DFT results

B4N3As [Imm2, orthorhombic], on the lattice of B4N3P; PBE+D3; computed band gap Eg 0.0 eV
layered Li2MnO3 [C2/m], +1.6% uniaxial strain along [010]; WC (remark: doubtful); harmonic average of the effective mass of holes over crystal directions 2.891 m_e
rutile-type WO2; PBEsol; B0 313 GPa
InGa2AlO6 [Cm, monoclinic], at 3 GPa; LDA; electron effective mass m* 0.23 m_e